Computed values

Within GGA-PBEsol, Ta2Ru2IrCo3 in C2/m is found to have an elastic-constant Debye temperature T_D of 443.2 K. Within HISS, Ti4GeC2P in P-6m2 (at the lattice parameters of Hf4GeC2P) (remark: doubtful: the average over energy may be far from the value at the Fermi level itself, and can even change the other way) is found to have a density of states within about 0.2 eV of the Fermi energy of 0.310 states/eV per atom. Sc2BiGaO in P4/mmm was studied in HSE06 hybrid DFT, where its mean atomic volume equals 19.6 Å^3/atom. Within SCAN+rVV10, NbPtCu in P-6m2 is found to have a density of states within about 0.2 eV of the Fermi energy of 0.585 states/eV per atom and an avg. Fermi velocity v_F of 5.534 10⁵ m/s. TiIr2Ga in I4/mmm was studied in GGA-PBEsol, where its elastic constant C13 equals 195.4 GPa, its elastic constant C33 equals 372.4 GPa, its elastic constant C44 equals 118.8 GPa, its polarization-averaged intraband plasma energy equals 5.189 eV, its Drude plasma frequency for light polarized in the basal plane equals 2.357 eV and its intraband plasma frequency ω_p (E ∥ c) equals 8.346 eV. Within r2SCAN+D3(BJ)-ATM, La5Ta2O12 in C2/m (remark: doubtful: a missing or small moment may come from starting with too little spin, or none) is found to have a density of states within about 0.4 eV of the Fermi energy of 0.091 states/eV per atom. Within SevenNet-l3i5 (machine-learned potential), Ti3Ir2NiInAl2 in Amm2 is found to have a mean atomic volume of 15.3 Å^3/atom. Ag2PbZrS2Se2 in C2 was studied in GGA-PBEsol, where its mean atomic volume equals 24.2 Å^3/atom. Ta4W5 in P-3m1 was studied in optB88-vdW, where its computed energy gap equals 0.00 eV. MnCuZn6 in P4/mmm (under biaxial strain of +1% in the (001) plane) was studied in r2SCAN+rVV10, where its magnetization M equals 0.42 μ_B/atom. Within HSE06 hybrid DFT, MoPt2 in I4/mmm is found to have a density of states within about 0.2 eV of the Fermi energy of 0.303 states/eV per atom and an avg. Fermi velocity v_F of 3.216 10⁵ m/s. Within GGA-PBEsol, LaNiSn2Ge in I4mm is found to have an in-plane ρ_0 × λ (⊥ c) of 17.18 10⁻¹⁶ Ω m², a c-axis resistivity–mean free path product of 58.12 10⁻¹⁶ Ω m², a Poisson's ratio (Voigt–Reuss–Hill average) of 0.313, a polycrystalline longitudinal elastic wave velocity v_l of 4.156 km s⁻¹, a transverse sound velocity v_t of the polycrystalline aggregate of 2.168 km s⁻¹ and an elastic-constant Debye temperature T_D of 259.4 K. Ag2GaBO4 in I-4 (under biaxial strain of +1.5% in the (001) plane, other dimensions fixed) was studied in MACE-MPA-0+D3(BJ) (machine-learned potential), where its lowest zone-centre optic mode frequency (negative when imaginary) equals 61.08 cm-1. Within r2SCAN meta-GGA, Sn3AsO4F3 in R3 is found to have a lowest zone-centre optic mode frequency (negative when imaginary) of 58.26 cm-1, an average high-frequency dielectric constant of 3.468, an orientationally averaged refractive index in the long-wavelength limit of 1.862 and a birefringence n_∥ − n_⊥ relative to the optic axis of 0.027. Within GGA-PBEsol, CaC2-type BaO2 (+1.5% [001] uniaxial strain, lateral dimensions fixed) is found to have an E_strained − E_unstrained of 1.513 meV/atom and a uniaxial normal stress (compression negative) of 1.927 GPa. Within r2SCAN meta-GGA, ordered Cd0.75Zn0.25S in P-43m is found to have a mean atomic volume of 23.8 Å^3/atom.